DFT results

compound & space group & case & theory & remark & defect density required to reduce the lattice thermal conductivity by 10% at 300 K [per cm³] & defect density required to reduce the lattice thermal conductivity by 50% at 300 K [per cm³] \\
\hline
4H-SiC & P63mc & Co on C's site, 4H polytype, quasi-cubic (k) C site, charge -1, Co relaxed off the site, like an interstitial beside a vacancy, no free-carrier scattering, averaged over directions & r²SCAN + T-matrix and Boltzmann transport & this method missed its lab check on dopants that give free carriers; the defect's scattering is probably a little low & 1.9e+18 & 3.5e+19 \\